First-principles data

Q: What does r2SCAN+rVV10 give for the etch step *InCl + Cl2(g) → *InCl-Cl + Cl (on 1 As), where Cl is shared with In (Cl2 splitting its Cl-Cl bond; once the site has reacted with 1 Cl2) on clean InAs(110) slab (surface unit cell of 1.57 nm²)?
A: The length of the new In-Cl bond in the product is 2.51 Å.